Simulation summary

r2SCAN run on Ru4Al13 (C2/m) finished: elastic constant (C44) = 86.9 GPa, elastic constant (C55) = 73.8 GPa, elastic constant (C66) = 79.1 GPa, elastic constant (C15) = -10.9 GPa, elastic constant (C25) = -24.5 GPa, elastic constant (C35) = 28.3 GPa
r2SCAN run on Rb3Sc(BO3)2 (P-3m1) finished: quadrupole coupling size (B) = 2.60 MHz, highest NQR line (B) = 1.30 MHz, field gradient Vzz (O) = -7.40 ×10²¹ V/m², field gradient's asymmetry (O) = 0.66, quadrupole coupling size (O) = 4.58 MHz, highest NQR line (O) = 1.28 MHz
r2SCAN run on orthorhombic CaY2O4 (#62) finished: electrons per atom (filled shells, Y 4d) = 1.2, band centre from the valence band top (filled shells, Y 4d) = -2.06 eV, electrons per atom (filled shells, O 2p) = 5.0, band centre from the valence band top (filled shells, O 2p) = -1.45 eV
r²SCAN+rVV10 run on orthorhombic Cs2LiVS4 (#70) finished: hole mass (along a) = 1.5 m_e, hole mass (along b) = 2.7 m_e, hole mass (along c) = 6.1 m_e